Calculated properties

formula, space group, experiment, theory, E_f [eV/atom]
Sr2MnGe3(PO4)6, "P1, no. 1", -, r²SCANh, -2.44
AgAl2AsS2, "Cmc2_1, no. 36", -, r2SCAN, -0.79
SnV2I6, "P-31m, no. 162", -, r²SCAN+rVV10, -0.72
LiAuIn2, Fm-3m, -, r²SCAN+rVV10, -0.30
Zr3Co4Si4, Immm, -, LDA, -0.93
LaNi3In2, "P6/mmm, no. 191", -, r2SCAN, -0.31
NiSn2Sb, "I-42d, no. 122", -, r²SCAN+rVV10, 0.07
Hg4Cd5ZnTe2S8, C2, -, r²SCAN+rVV10, -0.53
Al2Ge9, "Pmma, no. 51", -, r2SCAN, 0.08
Rb8K6Si4Te3F24, R-3m, -, r2SCAN, -2.98
BiRhS, "P2_1/c, no. 14", -, r2SCAN, -0.34
Tl2Ti5O11, P21/m, -, r²SCAN+U+rVV10, -2.85
wurtzite aluminum antimonide, -, "AlSb (zincblende, F-43m): formation enthalpy -50.4 kJ/mol (298.15 K)", r²SCAN+rVV10, -0.23
ScNbN2, P63/mmc, -, HSEsol, -1.95
NbCl4 (niobium tetrachloride), "C2/m, no. 12", formation enthalpy -694.5 kJ/mol (298 K), r²SCAN+rVV10, -1.62
GaTaO4 (gallium tantalate), "I4_1md, no. 109", -, r2SCAN, -2.65